{"compound": "bcc Au", "method": "r²SCAN", "electronic density of states near the Fermi level (within about 0.4 eV) [states/eV per atom]": 0.266}
{"compound": "NiPt2CoFe4", "space_group": "Amm2", "method": "PET-OMat-S (machine-learned potential)", "bulk modulus K [GPa]": 297}
{"compound": "Al4ZnMg5N8", "space_group": "P1", "method": "PET-OMAD-S+D3(BJ) (machine-learned potential)", "bulk modulus K [GPa]": 140}
{"compound": "(11-20) CuNiCo surface", "space_group": "P3m1", "system": "4.9 Å slab", "method": "PET-OMat-S (machine-learned potential)", "surface formation energy [J m⁻²]": 2.17}
{"compound": "TaBaNO2", "space_group": "P4/mmm", "method": "GGA-PBE", "mean atomic volume [A^3/atom]": 14.0}
{"compound": "ordered Ta0.25Nb0.75", "space_group": "Fm-3m", "method": "r²SCAN", "bulk modulus K [GPa]": 182}
{"compound": "ordered In0.75Ga0.25P", "space_group": "P-43m", "method": "PET-MAD-S 1.6+D3(BJ) (machine-learned potential)", "mean atomic volume [A^3/atom]": 23.9}
{"compound": "PdSeS", "space_group": "P213", "method": "SevenNet-0 (machine-learned potential)", "bulk modulus K [GPa]": 80}
{"compound": "(11-20) CuPt-type In0.5Al0.5P surface", "system": "8.0 Å slab", "method": "HSE06@PBE", "ionization potential (IP) [eV]": 5.94}
{"compound": "ordered Zr0.5Ti0.5N", "space_group": "R-3m", "system": "neutral zirconium vacancy (V_{Zr}), pure-element reservoirs, 28-atom supercell", "method": "MACE-MPA-0 (machine-learned potential)", "formation energy [eV]": 2.58}
{"compound": "ordered Sn2.5Ge0.5N4", "space_group": "Pm", "method": "r²SCAN", "mean atomic volume [A^3/atom]": 15.8}
{"compound": "(11-20) Cu3Ni surface", "space_group": "R-3m", "system": "7.5 Å slab", "method": "r²SCAN", "remark": "doubtful", "WF [eV]": 4.36}
{"compound": "HfSn3Se2S6", "space_group": "C2/m", "method": "PBE+D3(BJ)", "mean atomic volume [A^3/atom]": 23.2}
{"compound": "Ga3Al3PSb5", "space_group": "P3m1", "system": "neutral Ga vacancy (site 2 of 3), 36-atom cell, from the pure elements", "method": "PET-OMat-S (machine-learned potential)", "formation energy [eV]": 1.99}
{"compound": "Sn5SiC6", "space_group": "P31m", "system": "P substituting for C (site 3 of 3), 1 in 18", "method": "GGA-PBE", "remark": "doubtful: it includes the strain energy of another functional's geometry", "energy of substitution [eV]": 0.76}
{"compound": "(110) chalcopyrite AlAgTe2 surface", "system": "6.6 Å slab", "method": "PET-MAD-S 1.6+D3(BJ) (machine-learned potential)", "surface formation energy [J m⁻²]": 0.44}
{"compound": "Ru4GeSi3", "space_group": "R3", "system": "neutral Ge-on-Si antisite, 32-atom cell", "method": "GGA-PBEsol", "average nearest-neighbor outward relaxation at the defect site [Å]": 0.020, "maximum atomic displacement in the host lattice [Å]": 0.053}
{"compound": "InSc2BN4", "space_group": "Cm", "method": "GGA-PBEsol", "minimum interatomic distance [Å]": 1.472}
{"compound": "In6PAs5", "space_group": "P1", "system": "neutral In vacancy (site 6 of 6), 24-atom cell", "method": "r²SCAN", "average nearest-neighbor outward relaxation at the defect site [Å]": -0.171, "maximum atomic displacement in the host lattice [Å]": 0.221}
{"compound": "(001) TaNSe surface", "space_group": "P21/c", "system": "11.2 Å slab", "method": "r2SCAN+rVV10", "ionization potential (IP) [eV]": 5.84}
{"compound": "EuY2Se4", "space_group": "I-42d", "system": "neutral Y vacancy, 28-atom cell", "method": "GGA-PBE", "total spin magnetic moment of the cell [Bohr magnetons]": 25, "largest on-site spin moment [Bohr magnetons]": 6.524}
{"compound": "Ti3O5", "space_group": "Cmcm", "method": "GGA-PBEsol", "magnetic moment [μB/atom]": 0.20}
{"compound": "MoHfN2", "space_group": "P-6m2", "method": "GGA-PBEsol", "electronic density of states near the Fermi level (within about 0.2 eV) [states/eV per atom]": 0.616, "avg. Fermi velocity vF [10⁵ m/s]": 2.927, "Voigt–Reuss–Hill shear modulus [GPa]": 132.3, "E_Hill [GPa]": 348.3, "C11 [GPa]": 509.2, "C12 [GPa]": 208.4}
{"compound": "Ag7Li", "space_group": "Fm-3m", "method": "DFT-LDA", "cell length a [Å]": 7.960}
{"compound": "(110) Cu3Ni2Co surface", "space_group": "Pmmm", "system": "4.1 Å slab", "method": "GGA-PBEsol", "magnetic moment [μB/atom]": 0.50}
{"compound": "(110) zircon-type BNbO4 surface", "system": "8.9 Å slab", "method": "HSE06@PBE", "E_vac − E_CBM [eV]": 4.43}
{"compound": "ordered Ge0.25Sn0.75", "space_group": "P2/m", "method": "DFT-LDA", "electronic density of states near the Fermi level (within about 0.4 eV) [states/eV per atom]": 0.128}
{"compound": "Ta2LiNaO6", "space_group": "R3", "system": "titanium-for-tantalum substitution (Ti_{Ta}) (site 1 of 2), 1 out of 8", "method": "r²SCAN", "calculated width of the largest electronic gap close to EF [eV]": 3.598, "calculated energy of the lowest unoccupied state relative to the highest occupied state [eV]": 0.000}
{"compound": "(100) InAlTl2Se4 surface", "space_group": "I-42m", "system": "8.0 Å slab", "method": "HSE06@PBE", "calculated band gap [eV]": 1.65}
{"compound": "rock-salt TiN", "space_group": "Fm-3m", "system": "(110) surface, 5.9 Å film", "method": "vdW-DF", "remark": "doubtful: it includes the strain energy of another functional's geometry", "surface formation energy [J m⁻²]": 2.77}
{"compound": "zinc-blende InP", "space_group": "F-43m", "method": "AM05", "remark": "doubtful: it includes the strain energy of another functional's geometry", "formation energy from the elements [eV/atom]": -0.21, "lab value": "formation enthalpy = -88.7 kJ/mol (298 K)"}
{"compound": "(110) IrRu surface", "space_group": "P4/mmm", "system": "7.7 Å slab", "method": "GGA-PBE", "WF [eV]": 5.25}